amorphous In-Ga-Zn oxide (In:Ga:Zn = 1:1:2), O atom (bonded to 1 In and 2 Zn; 2.44 Å from the defect) at an O vacancy holding two H (charge 0; as two H on metals; the missing O was bonded to 1 In and 3 Zn; nearest metals Zn at 1.8 Å, In at 2.1 Å, Zn at 2.1 Å, Zn at 2.6 Å and Zn at 3.5 Å) / DFT-r2SCAN (remark: not checked against measurements; a learned potential made the glass; with the core hole its sign may differ) / initial-state O 1s core-level binding energy shift relative to the O average in the defect-free film: -0.72 eV / initial-state ΔBE(O 1s) vs. the same atom without the defect: -0.08 eV
amorphous InGaZnO4 (a-InGaZnO4), O atom (bonded to 4 In; 3.52 Å from the defect) at interstitial H (charge +1; as a hydroxyl; nearest metals Ga at 2.4 Å, In at 2.5 Å, In at 2.7 Å, In at 2.9 Å and In at 3.0 Å) / DFT-r2SCAN (remark: not checked against measurements; a learned potential made the glass; without the cell's charged background, about 0.2 eV higher per unit of positive charge; with the core hole its sign may differ) / initial-state O 1s core-level binding energy shift relative to the O average in the defect-free film: 0.34 eV / initial-state ΔBE(O 1s) vs. the same atom without the defect: 0.06 eV